Computed values

Task: estimate the r2SCAN+rVV10 result for silver indium tin antimonide (Ag2In2SnSb) [R3m].
Answer: calculated band gap 0.0 eV

Q: What does PBEsol give for calcium hafnium lead oxide (CaHfPb2O6) [F-43m] (remark: doubtful: two programs disagree under PBEsol)?
A: The energy of formation is -2.1 eV per atom.